First-principles data

* orthorhombic YPtGe₂ (Cmcm): r2SCAN permittivity at 633 nm (ε1) 0.17, permittivity at 633 nm (ε2) 15
* monoclinic Tl₂Mn₂InSe₆ (C2/m): r2SCAN+rVV10 formation energy -0.63 eV/atom
* orthorhombic CuAg₂Zn (Imm2): r2SCAN mean interband ε2 from 800 to 2500 nm 37
* orthorhombic C₂H₁₄N₆O₆P₂Zn (Fdd2): r2SCAN+rVV10 shifted to the HSE06 gap onset of direct absorption at 1 per μm 7.01 eV, calculated onset above band gap 0.31 eV, onset of direct absorption at 10 per μm 7.23 eV, direct absorption at 589 nm 0.00 per μm, efficiency of an ideal solar cell 0.5 μm thick by direct absorption 0.0 %
* In5Bi (Cmmm): r2SCAN states at the Fermi level 0.43 per eV per atom
* tetragonal Mg₅Ga₂Bi (I4/mcm): r2SCAN unscreened plasma energy of free electrons 4.16 eV, least unscreened plasma energy over polarisations 3.52 eV, lowest plasmon 12.84 eV, plasmonic quality −ε1/ε2 at 633 nm 0.11, sunlight absorbed by an opaque piece 35 %, daylight through a 10 nm film 16 %
* rhombohedral Y₈GeSb₃Te₄ (R3̄m): r2SCAN+rVV10 elastic constant (C11) 119 GPa, elastic constant (C12) 34.0 GPa, elastic constant (C13) 47.4 GPa, elastic constant (C33) 100 GPa, elastic constant (C44) 56.0 GPa, elastic constant (C14) -20.2 GPa
* monoclinic Mn₂ZnN (C2/m): r2SCAN log moment slope with log volume 0.79, hydrostatic bulk modulus 102 GPa
* orthorhombic SrAgZn (Pnma): r2SCAN absorption of a small sphere in water (400 to 700 nm) 27 μm²/μm³, absorption of a small sphere in water (700 to 1350 nm) 5.8 μm²/μm³
* K3Pm3NpS8 (R-3m): r2SCAN+rVV10 electron effective mass 4.10 m_e
* monoclinic Ag₃UI₂Cl₆ (C2/m): r2SCAN+U shifted to the HSE06 gap calculated onset above band gap 0.13 eV, onset of direct absorption at 10 per μm 2.13 eV, direct absorption at 589 nm 7.8 per μm, efficiency of an ideal solar cell 0.5 μm thick by direct absorption 21.2 %
* monoclinic Y₂CrMnSi₂C (Cm): r2SCAN resistivity times mean free path along worst axis 217 ×10⁻¹⁶ Ω m², spin polarisation of current 1 %
* trigonal BiNiNpO₆ (P3̄1c): r2SCAN+U distance to the next valence band of its spin 0.17 eV
* Co3Ni2Ir2 (C2/m): r2SCAN states at the Fermi level per eV per atom of its element (Co 3d) 0.85, states at the Fermi level per eV per atom of its element (Ni 3d) 0.57, states at the Fermi level per eV per atom of its element (Ir 5d) 0.52
* triclinic Cs₂Li₂FeO₄ (P1̄): r2SCAN+U energy above hull 1 meV/atom, density 4.46 g/cm³
* LiGd2IrO6 (P21/c): r2SCAN mean Bader basin volume (Li) 2.9 Å³, mean Bader basin volume (Gd) 13.9 Å³, mean Bader basin volume (Ir) 11.0 Å³, mean Bader basin volume (O) 12.3 Å³